Simulation summary

- Au3CuZrLi (R3m): MS0 volume 17 Å^3/atom
- Pd7Co (Fm-3m), silver-on-palladium substitution (next to 2 Co and 10 Pd), 1 in 28: r²SCAN+rVV10 density of states N(E) averaged over approximately E_F ± 0.4 eV 0.938 states/eV per atom, near-E_F spin polarization -41.88 %, total spin magnetic moment of the cell 19.1 μ_B, maximum site-projected spin moment 2.403 μ_B
- Zn5SeTe4 (I-4m2): Stillinger-Weber (force field) shear modulus (VRH average) 23.70 GPa, polycrystalline Young's modulus (Hill) 62.75 GPa, single-crystal elastic constant C11 92.90 GPa, single-crystal elastic constant C12 39.12 GPa, single-crystal elastic constant C13 46.70 GPa, single-crystal elastic constant C33 83.15 GPa
- SnWS4, aluminum-on-tin substitution in a sheet, 1 in 6: HSE06 (remark: doubtful: the cells may differ in a second way, such as a distortion that only some of them made, so their differences needn't come from the stated change) work function Φ 6.1 eV
- Ni2AuSn2Sb2 (R-3m), (10-11) surface, 11.0 Å film: LDA density of states N(E) averaged over approximately E_F ± 0.2 eV 0.545 states/eV per atom
- Al3Ga2InSbP5 (R3): HSE06 calculated band gap E_g 2.0 eV
- NiPdK2H6 (P-3m1), (11-20) facet, 5.6 Å film: r2SCAN film thickness t from the outermost nuclear positions 4.129 Å, shortest interatomic distance 1.567 Å
- MgAl2B6 (P6/mmm): r2SCAN volume 9 Å^3/atom
- IrRu4 (R-3m): BEEF-vdW density of states N(E) averaged over approximately E_F ± 0.2 eV 1.030 states/eV per atom
- InSc2N3 (Pmmm), zinc-on-indium substitution, 1 in 4: rev-vdW-DF2 (remark: doubtful: it includes the strain energy of another functional's geometry) energy of substitution 0.7 eV
- CoIrSr2Si2 (P-4m2), neutral vacant silicon site, 24-atom cell, from the pure elements: PBEsol defect formation enthalpy ΔH_f 3.3 eV
- ZnBi2O6 (P-31m), (11-20) surface, 8.2 Å film: HSE06 avg. NN distance r_NN 2.008 Å, film thickness t from the outermost nuclear positions 7.696 Å, shortest interatomic distance 1.897 Å